Relaxed structures from a DFT study of Cd on In's site at the In core of the 90° Shockley partial in InP (F-43m)

They can include metastable forms and reference structures, such as a clean host or a free molecule. Learned potentials proposed many of the starting structures, and made any amorphous part.

The defect in the dipole's cell (CdIn287P288, charge +3), relaxed in r2SCAN:
576
Lattice="20.4103 -20.5032 0.021 22.9027 20.5032 -0.0398 0 0 16.707" pbc="T T T"
P 11.418 -10.684 0.022
P 21.139 -7.263 0.003
P 28.304 -7.235 0.002
In 23.544 -6.385 0
In 30.707 -6.411 0.024
In 9.026 -6.3 0.014
P 37.709 -3.926 -0.002
P 23.693 -3.826 -0.005
P 30.788 -3.849 0.008
P 9.031 -3.686 0.011
In 4.012 -2.977 0.007
P 3.683 -0.419 0.028
In 14.581 0.44 -0.002
P 36.883 2.93 -0.01
P 22.04 2.992 -0.014
P 7.867 3.197 -0.009
In 17.284 3.831 -0.004
In 24.468 3.876 -0.015
P 17.388 6.383 0.005
P 24.59 6.431 -0.007
P 31.875 6.354 0.037
In 34.302 7.233 -0.008
In 12.664 7.298 -0.008
In 19.793 7.255 -0.004
In 27.016 7.281 -0.002
P 12.656 9.825 -0.005
P 19.829 9.811 0.003
P 27.071 9.849 -0.008
In 15.055 10.648 0.036
In 22.229 10.687 -0.01
In 29.494 10.714 0.005
P 22.198 13.249 -0.017
P 29.507 13.298 -0.016
In 17.406 14.032 -0.004
In 24.605 14.107 -0.023
In 19.656 17.492 -0.035
Cd 7.938 0.721 0.089
In 31.859 3.775 0.111
P 15.017 13.189 0.09
In 33.193 -3.08 0.289
P 33.941 -0.611 0.902
P 36.016 -0.629 1.738
P 12.808 -3.831 2.045
P 30.044 -0.488 2.005
In 40.885 0.444 2.017
In 25.365 0.455 1.989
In 23.25 17.51 2.04
P 22.898 20.06 2.003
P 17.638 -17.514 2.081
In 20.044 -16.651 2.083
P 19.916 -14.099 2.088
P 27.056 -13.963 2.094
In 15.028 -13.286 2.097
In 22.315 -13.236 2.088
P 15.039 -10.706 2.097
P 22.286 -10.68 2.087
P 29.445 -10.62 2.088
In 31.862 -9.866 2.096
In 10.21 -9.789 2.111
In 17.463 -9.84 2.095
In 24.674 -9.793 2.091
P 17.522 -7.27 2.1
P 31.852 -7.336 2.095
P 10.238 -7.194 2.105
P 24.719 -7.244 2.087
In 12.694 -6.405 2.073
In 19.947 -6.411 2.092
In 27.118 -6.398 2.086
P 5.287 -3.803 2.097
P 20.097 -3.848 2.094
P 27.227 -3.844 2.075
In 36.526 -3.139 2.1
In 15.29 -3.002 2.083
In 22.522 -2.964 2.078
In 29.626 -3.027 2.093
In 7.709 -2.896 2.125
P 15.725 -0.46 2.077
P 22.914 -0.421 2.053
In 4.884 0.443 2.145
In 18.163 0.421 2.072
In 11.454 0.701 2.091
P 4.399 2.98 2.08
P 18.448 2.968 2.078
P 25.685 3 2.059
P 11.323 3.178 2.103
In 35.543 3.708 2.076
In 28.147 3.826 2.069
In 13.776 3.915 2.093
In 20.862 3.853 2.072
In 6.701 4.018 2.083
P 35.505 6.305 2.066
P 13.818 6.446 2.088
P 20.98 6.406 2.083
P 28.229 6.394 2.078
In 30.666 7.23 2.128
In 16.231 7.255 2.096
In 23.389 7.282 2.08
In 9.037 7.357 2.061
P 16.241 9.798 2.116
P 23.436 9.842 2.079
P 30.701 9.815 2.093
In 18.636 10.659 2.092
In 25.85 10.701 2.077
P 18.596 13.211 2.092
P 25.836 13.267 2.066
In 20.983 14.085 2.072
In 28.253 14.132 2.07
P 20.863 16.642 2.052
In 34.236 -6.525 2.225
P 33.029 2.883 2.248
P 7.385 -0.358 2.255
P 34.175 -3.991 2.411
In 32.351 0.417 2.647
P 39.589 -0.441 4.033
In 28.818 0.433 4.036
In 37.101 0.423 3.983
In 11.597 -3.002 4.145
P 12.303 -0.503 4.1
P 3.568 -0.449 4.135
P 26.425 -0.427 4.127
In 1.153 0.436 4.125
P 36.854 2.964 4.144
In 39.293 3.829 4.122
In 24.476 3.858 4.148
P 24.466 16.649 4.131
In 19.654 17.523 4.126
P 21.226 -17.522 4.176
In 23.612 -16.648 4.181
P 16.277 -14.115 4.178
P 23.498 -14.096 4.181
In 18.694 -13.255 4.174
In 25.866 -13.187 4.2
P 11.419 -10.698 4.191
P 18.679 -10.694 4.177
P 25.842 -10.649 4.186
In 13.84 -9.817 4.187
In 21.088 -9.83 4.175
In 28.238 -9.826 4.18
P 21.142 -7.271 4.174
P 28.248 -7.294 4.178
P 13.883 -7.234 4.19
In 30.665 -6.572 4.189
In 16.323 -6.396 4.188
In 23.543 -6.388 4.173
In 9.026 -6.288 4.199
P 30.646 -4.054 4.165
P 37.718 -3.902 4.2
P 16.448 -3.823 4.206
P 23.683 -3.834 4.166
P 9.052 -3.674 4.206
In 3.966 -2.994 4.168
In 18.91 -2.98 4.181
In 26.09 -2.972 4.161
P 19.274 -0.434 4.195
In 14.697 0.436 4.221
In 21.73 0.442 4.154
P 14.905 2.984 4.159
P 22.046 2.988 4.155
P 29.341 2.951 4.18
P 7.835 3.143 4.16
In 17.31 3.846 4.174
In 10.181 4.052 4.238
P 31.87 6.344 4.24
P 17.395 6.395 4.184
P 24.594 6.418 4.16
P 10.233 6.563 4.152
In 34.303 7.216 4.16
In 12.65 7.311 4.179
In 19.798 7.257 4.174
In 27.019 7.274 4.163
P 12.645 9.842 4.175
P 19.828 9.809 4.176
P 27.071 9.843 4.161
In 15.057 10.626 4.212
In 22.226 10.68 4.168
In 29.494 10.711 4.174
P 22.187 13.237 4.159
P 29.507 13.296 4.157
In 17.406 14.047 4.185
In 24.59 14.091 4.151
In 31.841 3.765 4.331
P 15.036 13.16 4.264
In 8.352 0.641 4.421
In 32.934 -3.114 4.49
P 32.253 -0.627 5.127
In 10.792 0.626 5.798
P 30.172 -0.621 5.946
P 36.139 -0.502 6.131
In 40.824 0.426 6.131
In 29.589 -3.114 6.239
P 22.898 -0.422 6.246
In 25.321 0.468 6.237
P 25.66 3.009 6.249
P 11.419 3.073 6.213
In 20.878 3.846 6.249
In 28.108 3.852 6.24
P 13.83 6.439 6.249
In 9.032 7.348 6.249
P 25.804 13.234 6.24
In 20.981 14.093 6.244
In 28.216 14.082 6.237
P 20.848 16.651 6.22
In 23.235 17.515 6.215
P 22.859 20.065 6.161
P 17.599 -17.528 6.257
In 20.009 -16.663 6.259
P 19.897 -14.108 6.267
P 27.063 -14.03 6.285
In 15.072 -13.246 6.272
In 22.295 -13.242 6.267
P 15.059 -10.679 6.271
P 22.275 -10.686 6.268
P 29.441 -10.626 6.272
In 31.856 -9.854 6.289
In 10.214 -9.804 6.28
In 17.481 -9.831 6.265
In 24.662 -9.797 6.271
P 17.538 -7.268 6.262
P 31.852 -7.319 6.299
P 10.235 -7.213 6.278
P 24.706 -7.25 6.267
In 19.959 -6.409 6.262
In 27.108 -6.424 6.27
In 12.673 -6.348 6.285
P 5.205 -3.862 6.255
P 27.192 -3.875 6.262
P 12.744 -3.754 6.309
P 20.108 -3.849 6.258
In 22.528 -2.965 6.255
In 36.521 -3.048 6.273
In 7.603 -2.943 6.261
In 15.246 -2.944 6.304
P 6.968 -0.449 6.279
In 4.605 0.436 6.27
In 18.101 0.431 6.306
P 4.358 2.989 6.261
P 18.466 2.972 6.259
In 35.639 3.831 6.275
In 6.705 3.931 6.266
In 13.807 3.899 6.259
P 20.986 6.402 6.258
P 28.216 6.41 6.259
P 35.554 6.391 6.25
In 30.652 7.249 6.304
In 16.232 7.264 6.277
In 23.393 7.268 6.25
P 16.243 9.806 6.299
P 23.428 9.826 6.254
P 30.695 9.823 6.268
In 18.639 10.655 6.265
In 25.84 10.673 6.25
P 18.601 13.203 6.264
In 34.246 -6.518 6.367
P 15.632 -0.397 6.418
P 33.215 2.936 6.429
P 34.202 -3.977 6.484
In 33.855 0.463 6.819
P 10.501 -0.464 8.101
P 26.621 -0.415 8.249
In 29.117 0.443 8.186
In 37.377 0.396 8.168
P 13.897 -7.245 8.35
P 16.483 -3.858 8.346
P 8.857 -3.846 8.347
P 23.696 -3.82 8.344
In 3.957 -3.009 8.346
In 11.267 -2.936 8.283
In 26.103 -2.942 8.342
P 39.771 -0.455 8.279
In 1.074 0.426 8.334
In 8.13 0.448 8.322
In 21.732 0.446 8.332
P 36.878 2.926 8.345
P 7.92 3.01 8.312
P 22.044 2.991 8.346
P 29.375 2.982 8.308
P 14.99 3.1 8.346
In 39.292 3.836 8.324
In 24.469 3.867 8.34
In 10.259 3.965 8.28
P 24.583 6.42 8.347
P 10.24 6.493 8.312
In 34.303 7.228 8.344
In 12.648 7.287 8.33
In 19.826 7.286 8.349
P 12.648 9.818 8.343
P 27.046 9.818 8.345
In 22.234 10.69 8.343
P 22.183 13.246 8.336
P 29.439 13.227 8.334
In 17.404 14.032 8.349
In 24.586 14.09 8.328
P 24.454 16.647 8.31
In 19.656 17.492 8.32
P 21.204 -17.525 8.354
In 23.583 -16.64 8.354
P 16.28 -14.111 8.363
P 23.498 -14.087 8.358
In 18.695 -13.251 8.359
In 25.868 -13.168 8.351
P 11.418 -10.691 8.373
P 18.678 -10.691 8.355
P 25.865 -10.626 8.356
In 13.842 -9.823 8.361
In 21.086 -9.824 8.355
In 28.266 -9.782 8.36
P 21.144 -7.264 8.352
P 28.304 -7.235 8.361
In 8.949 -6.41 8.36
In 16.339 -6.418 8.352
In 23.544 -6.377 8.352
In 30.709 -6.415 8.377
P 30.79 -3.852 8.362
P 37.708 -3.926 8.352
In 18.93 -2.995 8.35
P 3.493 -0.47 8.363
P 19.315 -0.454 8.354
In 17.371 3.906 8.35
P 17.431 6.444 8.361
P 31.875 6.351 8.39
In 27.007 7.258 8.352
P 19.837 9.833 8.357
In 15.048 10.645 8.387
In 29.467 10.661 8.358
P 15.014 13.188 8.442
In 14.524 0.594 8.544
In 31.858 3.773 8.463
In 33.196 -3.082 8.642
P 33.945 -0.612 9.256
In 12.006 0.664 9.777
P 36.019 -0.63 10.095
P 12.742 -3.708 10.315
In 25.379 0.457 10.339
P 11.428 3.092 10.344
In 6.717 3.939 10.341
P 17.627 -17.519 10.444
In 20.028 -16.651 10.45
P 19.907 -14.1 10.447
P 27.069 -14.031 10.424
In 22.302 -13.232 10.445
P 15.042 -10.713 10.444
P 22.282 -10.677 10.442
P 29.444 -10.651 10.44
In 17.466 -9.85 10.444
In 31.857 -9.875 10.445
In 24.669 -9.786 10.438
P 17.532 -7.284 10.44
P 31.849 -7.344 10.449
P 10.24 -7.205 10.443
P 24.718 -7.238 10.438
In 19.953 -6.417 10.441
In 27.118 -6.394 10.441
In 12.671 -6.313 10.4
P 5.213 -3.85 10.449
P 20.111 -3.856 10.437
P 27.227 -3.84 10.429
In 15.277 -2.969 10.411
In 22.53 -2.961 10.429
In 29.627 -3.027 10.445
P 7.114 -0.472 10.441
P 30.042 -0.487 10.355
P 22.935 -0.421 10.4
In 4.66 0.436 10.419
In 40.87 0.439 10.4
P 4.378 2.986 10.414
P 18.474 2.976 10.444
P 25.688 3.002 10.417
In 35.542 3.706 10.432
In 28.149 3.825 10.425
In 20.878 3.855 10.44
In 13.794 3.988 10.394
P 35.503 6.303 10.422
P 20.988 6.408 10.44
P 28.23 6.391 10.435
P 13.837 6.506 10.436
In 9.047 7.321 10.394
In 16.249 7.286 10.447
In 23.393 7.277 10.438
P 23.428 9.834 10.435
P 30.702 9.809 10.448
In 18.643 10.672 10.448
In 25.84 10.683 10.433
P 18.596 13.221 10.448
P 25.806 13.244 10.421
In 20.983 14.088 10.431
In 28.22 14.088 10.424
P 20.857 16.643 10.412
In 23.244 17.508 10.405
P 22.879 20.058 10.414
In 15.027 -13.292 10.45
In 10.216 -9.797 10.464
In 36.526 -3.142 10.456
In 7.64 -3.02 10.468
P 15.825 -0.46 10.476
In 18.223 0.426 10.47
In 30.668 7.225 10.484
P 16.248 9.823 10.47
In 34.234 -6.529 10.579
P 33.027 2.883 10.603
P 34.175 -3.994 10.766
In 32.351 0.416 10.999
P 12.023 -0.362 12.262
In 37.098 0.423 12.346
P 39.585 -0.442 12.415
In 28.821 0.434 12.391
In 10.289 3.975 12.41
P 21.237 -17.523 12.533
In 23.621 -16.647 12.534
P 16.276 -14.117 12.534
P 23.499 -14.097 12.532
In 18.692 -13.255 12.534
In 25.866 -13.189 12.507
P 11.418 -10.695 12.549
P 18.678 -10.696 12.532
P 25.844 -10.652 12.522
In 13.837 -9.81 12.519
In 21.086 -9.831 12.532
In 28.242 -9.834 12.527
P 21.142 -7.272 12.529
P 28.249 -7.301 12.53
P 13.881 -7.224 12.49
In 30.665 -6.575 12.542
In 16.331 -6.415 12.523
In 23.542 -6.387 12.526
In 9.032 -6.312 12.532
P 30.645 -4.055 12.519
P 16.466 -3.851 12.507
P 23.685 -3.832 12.52
P 9.069 -3.698 12.518
In 3.975 -3.001 12.542
In 18.924 -2.992 12.519
In 26.091 -2.968 12.515
In 11.597 -2.919 12.466
P 26.429 -0.423 12.484
In 1.174 0.434 12.526
In 14.579 0.418 12.494
In 21.791 0.443 12.516
In 7.841 0.714 12.483
P 14.866 2.979 12.485
P 22.057 2.992 12.525
P 29.343 2.952 12.537
P 36.852 2.964 12.502
P 7.881 3.192 12.489
In 17.283 3.833 12.515
In 39.292 3.828 12.485
In 24.483 3.862 12.51
P 17.391 6.388 12.534
P 24.598 6.422 12.52
P 10.241 6.5 12.486
In 34.303 7.218 12.517
In 12.643 7.316 12.518
In 19.794 7.253 12.525
In 27.022 7.276 12.52
P 12.639 9.845 12.532
P 19.828 9.807 12.531
P 27.071 9.845 12.518
In 22.226 10.679 12.524
In 29.495 10.71 12.526
P 22.189 13.238 12.518
P 29.506 13.295 12.508
In 17.404 14.046 12.543
In 24.592 14.092 12.512
P 24.472 16.651 12.497
In 19.654 17.523 12.489
P 37.718 -3.903 12.559
P 19.363 -0.456 12.553
P 3.61 -0.446 12.558
P 31.87 6.346 12.598
In 15.054 10.625 12.567
P 15.034 13.16 12.621
In 31.842 3.767 12.687
In 32.932 -3.116 12.844
P 32.251 -0.629 13.48
P 30.17 -0.622 14.3
In 11.441 0.718 14.435
P 36.129 -0.503 14.488
In 40.843 0.431 14.502
P 17.614 -17.523 14.614
In 20.028 -16.662 14.621
P 19.903 -14.107 14.624
P 27.066 -13.97 14.606
In 15.07 -13.241 14.622
In 22.303 -13.243 14.625
P 15.055 -10.674 14.61
P 22.276 -10.687 14.622
P 29.451 -10.636 14.617
In 10.215 -9.792 14.639
In 17.48 -9.832 14.619
In 24.664 -9.801 14.614
In 31.859 -9.848 14.647
P 17.535 -7.27 14.612
P 24.705 -7.253 14.617
P 10.242 -7.195 14.629
In 12.692 -6.382 14.597
In 19.957 -6.413 14.616
In 27.107 -6.426 14.62
P 20.108 -3.855 14.609
P 27.19 -3.876 14.615
P 5.279 -3.818 14.622
P 12.796 -3.796 14.57
In 29.586 -3.114 14.592
In 7.713 -2.968 14.596
In 15.288 -3.005 14.608
In 22.53 -2.969 14.611
In 36.518 -3.048 14.629
P 15.683 -0.457 14.612
P 7.355 -0.411 14.634
P 22.923 -0.428 14.618
In 4.814 0.436 14.625
In 18.145 0.421 14.607
In 25.338 0.469 14.602
P 4.412 2.982 14.594
P 18.435 2.967 14.61
P 25.668 3.012 14.608
P 11.354 3.189 14.58
In 20.858 3.847 14.606
In 35.637 3.834 14.631
In 13.807 3.922 14.578
In 28.114 3.858 14.598
In 6.714 4.015 14.619
P 20.979 6.402 14.614
P 28.22 6.418 14.616
P 35.554 6.394 14.606
P 13.822 6.451 14.603
In 9.056 7.335 14.581
In 16.234 7.261 14.624
In 23.391 7.274 14.607
P 23.436 9.835 14.61
P 30.698 9.836 14.624
In 18.64 10.652 14.62
In 25.851 10.692 14.607
P 18.605 13.201 14.62
P 25.833 13.258 14.597
In 20.985 14.094 14.602
In 28.251 14.115 14.598
P 20.859 16.653 14.578
In 23.248 17.519 14.581
P 22.887 20.069 14.554
P 31.851 -7.316 14.655
In 34.246 -6.517 14.723
In 30.654 7.259 14.662
P 16.243 9.801 14.654
P 34.199 -3.977 14.839
P 33.215 2.938 14.785
In 33.848 0.464 15.173
In 29.119 0.442 16.544
In 37.372 0.4 16.518
P 39.762 -0.458 16.626
P 12.013 -0.426 16.61
P 26.625 -0.419 16.614
P 21.247 -17.523 16.702
In 23.636 -16.655 16.714
P 16.281 -14.102 16.714
P 23.515 -14.097 16.707
In 18.698 -13.245 16.714
In 25.873 -13.152 16.705
P 18.676 -10.684 16.712
P 25.867 -10.613 16.704
In 13.847 -9.833 16.708
In 21.087 -9.823 16.71
In 28.27 -9.782 16.703
P 13.9 -7.259 16.688
In 16.34 -6.424 16.705
P 16.483 -3.859 16.7
In 11.555 -3.008 16.67
In 18.932 -3.001 16.7
In 26.1 -2.945 16.697
P 19.304 -0.456 16.691
In 1.202 0.433 16.679
In 21.728 0.445 16.685
P 14.852 2.986 16.695
P 29.378 2.981 16.663
In 39.297 3.843 16.675
In 10.211 4.035 16.695
P 10.249 6.546 16.683
P 24.501 16.67 16.664
